YSc5S6 (C2/m), (010) surface, 11.0 Å film by r2SCAN+SOC -> work function φ 2.92 eV
trigonal Ag2RhBr6 (P-31m), freestanding sheet, 1 layer by GGA-PBEsol (remark: doubtful) -> work function φ 6.16 eV
monoclinic In2Te (C2/m), (010) slab, 10.9 Å film by GGA-PBEsol -> work function φ 4.18 eV
Ti4Co (I4/m), (100) surface, 10.5 Å film by GGA-PBEsol -> work function φ 3.70 eV
Au2Sn (I4/mmm), (101) surface, 6.8 Å film by r²SCAN -> work function φ 4.47 eV
LaNiAgSi2 (P4/nmm), (100) surface, 8.3 Å film by vdW-DF3-opt1 -> work function φ 4.09 eV
TiNi5, thin (010)-oriented layer, about 10 Å thick, with Pd for the outermost Ni by BEEF-vdW -> work function φ 4.90 eV
beta-diniobium carbide, (11-20) slab, 5.4 Å film by GGA-PBEsol -> work function φ 3.46 eV
ScHf2Zn9 (C2/m), (100) surface, 12.5 Å film by r²SCAN -> work function φ 4.09 eV
hexagonal Cu3Sn (P6_3/mmc), (10-10) slab, 14.3 Å film by GGA-PBEsol -> work function φ 4.47 eV
tetragonal YScTe (P4/nmm), (100) slab, 6.3 Å film by HLE17 -> work function φ 3.75 eV
tetragonal Ni5AlSe2 (I4/mmm), freestanding sheet, 1 layer by r2SCAN+rVV10 -> work function φ 4.94 eV
La3GaSi (P21/m), (100) surface, 13.7 Å film by MS-PBEl -> work function φ 3.86 eV
tetragonal BaAg2In2 (P4/nmm), (100) slab, 9.5 Å film by WC (remark: doubtful: the cells may differ in a second way, such as a distortion that only some of them made, so their differences needn't come from the stated change) -> work function φ 3.12 eV
tetragonal Ta5Te2 (I4/mmm), freestanding sheet, 2 layers by r2SCAN+D3(BJ)-ATM -> work function φ 3.80 eV
monoclinic Lu5Ir2 (C2/c), (001) slab, 10.4 Å film by GGA-PBEsol -> work function φ 3.42 eV